hexagonal Y₅CuBi₃ [P6̄2m] by r2SCAN+rVV10 -> N(EF) 0.71 per eV per atom
Y4P2Te [R-3m] by r2SCAN+rVV10 -> cell volume per atom 27 A^3/atom
monoclinic In₃NpCl₇ [Cm] by r2SCAN+rVV10 -> shortest Np–Cl distance 2.63 Å, shortest In–Cl distance 2.76 Å
monoclinic Rb₅Np₂O₈(O₂)₂ [C2/m] by r²SCAN -> N(EF) 0.35 per eV per atom
tetragonal SrIn₂Ga [P4/nmm] by r²SCAN -> E_form -0.4 eV per atom
orthorhombic NpMoO₄ [Cmmm] by r2SCAN+U -> E_form -2.7 eV per atom
tetragonal CrNi₁₅Ge₄ [P4/mmm] by r²SCAN -> Drude plasma frequency 1.79 eV, rms Fermi velocity ⟨v_F²⟩^(1/2) 1.51 ×10⁵ m/s, ρ0 × λ 26.4 ×10⁻¹⁶ Ω m², lowest plasma frequency ωp 1.24 eV, ωp,max 2.01 eV, ρλ product along the best axis 21.3 ×10⁻¹⁶ Ω m²
orthorhombic TlAgPuS₃ [Cmcm] by r²SCAN -> electron density-of-states effective mass 5.7 m_e, NC (300 K) 3.4e+20 cm^-3, ΔE to next CB (same spin) 0.00 eV, absolute energy difference between the majority- and minority-spin conduction band edges 1.19 eV, effective hole mass 1.6 m_e, hole density-of-states effective mass 1.1 m_e